{"compound": "AgMgInS3", "space_group": "Cm", "method": "HSE06 with spin-orbit coupling where it matters, at 300 K", "density-of-states mass of the holes in HSE06 [mₑ]": 2.49}
{"compound": "TiZnAl2", "space_group": "P4/mmm", "method": "DFT (r2SCAN)", "density [g/cm³]": 4.62, "energy above competing phases [meV/atom]": -13, "cohesive energy [eV/atom]": 3.76, "states at Fermi level [per eV per atom]": 0.30}
{"compound": "Ta3VO8", "space_group": "Cm", "method": "DFT (r2SCAN)", "density [g/cm³]": 7.64, "energy above competing phases [meV/atom]": 92, "cohesive energy [eV/atom]": 7.13, "states at Fermi level [per eV per atom]": 0.07}
{"compound": "Cd3Se2S", "space_group": "Cc", "method": "DFT (r2SCAN)", "electronic permittivity": 6.20, "lowest optical vibration at Γ [cm⁻¹]": 36, "highest vibration at Γ, with the longitudinal shift [cm⁻¹]": 282, "mean frequency of the polar vibrations [cm⁻¹]": 178}
{"compound": "ZnTi3N2", "space_group": "P63/mmc", "method": "linear response in r²SCAN", "electron-phonon coupling λ": 0.39}
{"compound": "antiperovskite Sr3SbN", "space_group": "Pm-3m", "method": "phonons at Γ and the response to a field (r²SCAN+rVV10)", "static permittivity, as AMSET was given it": 27.4, "polar phonon's effective energy [meV]": 32}
{"compound": "Ba2Si3O8", "space_group": "P21/c", "method": "hybrid DFT (HSE06)", "theoretical band gap [eV]": 6.35}
{"compound": "Bi2Sc4O9", "space_group": "P1", "method": "r²SCANh", "remark": "without LO-TO splitting", "top optical phonon [cm-1]": 695}
{"compound": "CuAlBr4", "space_group": "P-42c", "method": "DD-r²SCANH with spin-orbit coupling", "excess of the least direct gap over the band gap by DD-r2SCANH [eV]": 0.09}
{"compound": "TlIn2GaSe4", "space_group": "I222", "system": "(011) face", "method": "r²SCAN+rVV10", "surface energy [J/m2]": 0.28}
{"compound": "CuZnBeInSe4", "space_group": "I-4", "method": "DD-r²SCANH with spin-orbit coupling", "theoretical band gap [eV]": 1.97}
{"compound": "BiThTe", "space_group": "P4/nmm", "method": "Meep, on r²SCAN+rVV10", "wire-grid extinction ratio at 193 nm [dB]": 18.1, "wire-grid transmittance at 193 nm [%]": 33}